Crystal, Case, Theory, Remark, Intrinsic coercive field from the path's steepest slope (forward) [MV/cm], Intrinsic coercive field from the path's steepest slope (backward) [MV/cm]
w-Al0.75Sc0.25N:B with B at 8.33% of cation sites, "(0001) film with εxx = εyy = -1% in the film plane, one Al32Sc12B4N48 SQS supercell, all dipoles reversed together via the layered hexagonal structure", r2SCAN+rVV10, this method missed its lab check; real films switch at far lower fields, 23.8, 25.6